Simulation summary

| compound | space group | functional | remark | total energy with respect to the P63mc structure (form 1) [meV per atom] |
|---|---|---|---|---|
| zinc-blende ZnS | F-43m | PBE | doubtful: the k-mesh, or the interpolation on it, may be too coarse | -1.17 |
| SiC | P-6m2 | PBEsol | doubtful: it includes the strain energy of another functional's geometry | 1237 |